DFT results

monoclinic Sr₂LuTaS₆ in P2₁/c, no. 14, (101) facet / r2SCAN meta-GGA / surface energy: 0.51 J/m2
tetragonal thallium metaphosphate (TlPO₃) in P4̄2₁c, no. 114, (103) facet / r2SCAN meta-GGA / surface energy: 0.22 J/m2
tetragonal LiCu₂S₂ in I4̄2d, no. 122, (102) facet / r2SCAN meta-GGA / surface energy: 0.46 J/m2
zincblende cobalt mononitride, (110) facet / r2SCAN+rVV10 / surface energy: 1.79 J/m2
Y3Pt3InSb2 in Imm2, (100) surface / r2SCAN meta-GGA / surface energy: 1.17 J/m2
orthorhombic BeCN₂ in Cmc2₁, no. 36, (110) facet / r2SCAN meta-GGA / surface energy: 0.36 J/m2
hexagonal germanium monoselenide (GeSe) in P6₃mc, no. 186, (101̄1) facet / r2SCAN meta-GGA / surface energy: 0.28 J/m2
orthorhombic CoSbTe in Pca2₁, no. 29, (100) facet, NSP calculation / r2SCAN meta-GGA / surface energy: 0.79 J/m2
rhombohedral La₄Ti₃O₁₂ in R3̄, no. 148, (101̄7) facet / r2SCAN meta-GGA / surface energy: 1.10 J/m2
orthorhombic GdMnCu₄ in Cmmm, no. 65, (110) facet / r2SCAN meta-GGA / surface energy: 1.41 J/m2
SiSF8 in R3, (10-14) surface / r2SCAN+rVV10 (remark: may be polar) / surface energy: 0.22 J/m2
hexagonal CdZnMo₃O₈ in P6₃mc, no. 186, (101̄2) facet / r2SCAN+U (remark: may be polar) / surface energy: 1.33 J/m2